Computed values

conversion of [NbO(C$_{2}$H$_{3}$O$_{2}$)(OH)$_{2}$(H$_{2}$O)$_{2}$] to [NbO(C$_{2}$H$_{3}$O$_{2}$)(C$_{2}$H$_{4}$O$_{2}$)(OH)$_{2}$(H$_{2}$O)] in water with uptake of C$_{2}$H$_{4}$O$_{2}$ and release of H$_{2}$O, ligand, in any protonation state: acetate / ωB97M-V/SMD//B3LYP-D4 with 12 explicit outer waters (remark: not checked against measurements, and ωB97M-V/SMD's mean absolute error on binding constants is 2.5 log units) / base-10 logarithm of the equilibrium constant at 25 °C -0.6 / standard free energy of reaction (ΔG°_r, 25 °C) 3.4 kJ/mol
reaction Ru(acac)2(CO)2* → Ru(CH3C(O)CC(CH3)O)(acac)(CO)2* + H* on Al-terminated RuAl(100) precovered with 14.9 Al per nm², 1.61 nm² cell, acac: acetylacetonate / harmonic transition-state theory on r2SCAN+rVV10//rev-vdW-DF2 (remark: the same calculation in rev-vdW-DF2 missed its lab check on clean surfaces' barriers; the layer is metastable; may be too fast, as any rise to the separated fragments isn't counted) / base-10 logarithm of the reactive sticking coefficient at 300 °C -4.2
amorphous In-Ga-Zn-O (In:Ga:Zn = 1:3:6), Zn atom (bonded to 5 O; to 4 O without the defect; 3.13 Å from the defect) at an O vacancy (charge +2; the missing O was bonded to 1 In and 3 Zn; nearest metals Zn at 2.2 Å, Zn at 2.2 Å, Zn at 2.3 Å, In at 2.4 Å and Zn at 3.0 Å) / HSE06 on r2SCAN geometries (remark: such values missed their lab check; a learned potential made the glass; includes a lasting rearrangement of the glass) / QCC C_Q for Zn-67 23.9 MHz
bare monoclinic WO3(001), etch step COF2(g) → COF (on 1 O) + F (on 1 W) (COF2 breaking its C-F bond), 1.08 nm² cell / rev-vdW-DF2//r2SCAN+rVV10 (remark: not checked against measurements) / intrinsic activation energy (relative to the adsorbed reactant) 0.97 eV / E$_{TS}$ relative to the separated reactants 0.39 eV / energy barrier for the back reaction 0.87 eV / maximum energy climb along the reaction path, from any state to a later one 0.97 eV
OH-terminated m-ZrO$_{2}$($\bar{1}$11) (4.5 bridging OH nm⁻²), Zr atom (in Br3Zr; bonded to 3 Br, and to 3 O of the surface) of the adsorbed product of the step O-H* + ZrBr4 → O-ZrBr3* + HBr, coverage 0.75 per nm² / PBEsol ΔSCF on r2SCAN+rVV10 geometries (remark: its lab check passed, but had no case like this; the product may have lower forms; less sure for a transition metal in a compound) / zirconium 3d5/2 core-electron binding energy shift (ΔCEBE) from the same level in the substrate 0.28 eV
SiH$_{2}$Cl$_{2}$ adsorbed on the clean GaSb(110) surface, coverage 0.63 per nm², intact / r2SCAN+rVV10 (remark: at best metastable, as a reacted form is lower in r2SCAN+rVV10) / substrate deformation energy E$_{def}$,sub 0.02 eV / deformation energy of the adsorbate 0.01 eV / interaction energy of the deformed adsorbate and surface -0.49 eV / E$_{ads}$,nl (nonlocal dispersion part of the adsorption energy) -0.26 eV / adsorption-induced change in zero-point energy 0.01 eV / highest harmonic ν̃ of the adsorbate 2296 cm⁻¹
SiGe model cluster SiF$_{3}$-Ge(GeH$_{3}$)$_{3}$ at the first transition state of its silicon–germanium bond cleavage by HF in aqueous medium, 3 further explicit waters, etchant at 1 mol/L, associative path; at this point: Si-F forms and H transfer / B3LYP-D4/C-PCM / d(Si–Ge) for the bond to the leaving group 2.373 angstrom / modulus of the imaginary frequency ω$_{i}$ 159 cm⁻¹ / forming Si–F bond distance 2.388 angstrom / angle between the incoming and leaving groups at the reaction center 82 degrees
GaN (gallium nitride), $\mathrm{Li_{Ga}}$–$\mathrm{Si_{Ga}}$ pair, charge 0, spin 1/2, about Cs symmetry, nucleus: Ga with 4 N at 1.95 Å, 4.37 Å from the atom with the most spin, mean of 2 alike / HSE06 (remark: the isotropic part lacks core polarization) / ⁶⁹Ga isotropic hyperfine coupling -6.84 MHz / axial hyperfine coupling constant b of ⁶⁹Ga (with A∥ = a + 2b) 0.81 MHz
amorphous In-Zn oxide (In:Zn = 5:1), O atom (bonded to 2 In and 1 Zn; 3.96 Å from the defect) at an O vacancy holding two H (charge 0; as two H on metals; the missing O was bonded to 3 In; nearest metals In at 1.8 Å, In at 2.3 Å, In at 2.4 Å, In at 3.1 Å and In at 3.3 Å) / LAK on r2SCAN geometries (remark: such values missed their lab check; a learned potential made the glass) / ¹⁷O C_Q -3.34 MHz
HfO$_{2}$ (hafnia) (Pca2$_{1}$), point defect $\mathrm{Sc_{Hf}}$, charge 0, spin 1/2, about C1 symmetry, nucleus: O with 2 Hf at 2.02 to 2.11 Å and 1 Sc at 2.16 Å, 2.68 Å from the atom with the most spin / HSE06 (remark: a lower, rearranged state exists; the electron may be partly the host's own) / ¹⁷O principal hyperfine coupling constant (smallest in magnitude) 1.18 MHz / intermediate-magnitude principal value of the ¹⁷O hyperfine tensor 1.41 MHz / ¹⁷O principal hyperfine coupling constant (largest in magnitude) -19.4 MHz / core-polarization contribution to the ¹⁷O isotropic hyperfine coupling constant 5.64 MHz
non-crystalline In-Ga oxide of metal composition In:Ga = 1:1, In atom (bonded to 6 O at 2.17 to 2.30 Å), defect-free, quenched sample 8 / r2SCAN with semicore states (remark: such values missed their lab check, which had only other elements; a learned potential made the glass) / ¹¹⁵In nuclear quadrupole coupling constant (C_Q) -214 MHz
amorphous In-Ga-Zn-O (In:Ga:Zn = 1:1:2), Zn atom (bonded to 3 O; 3.62 Å from the defect) at an O vacancy holding one H (charge +1; as H on metal; the missing O was bonded to 2 Ga and 1 Zn; nearest metals Ga at 1.7 Å, Zn at 2.1 Å, Ga at 2.4 Å, Zn at 3.5 Å and Zn at 3.6 Å) / HSE06 on r2SCAN geometries (remark: such values missed their lab check; a learned potential made the glass) / QCC C_Q for Zn-67 53.9 MHz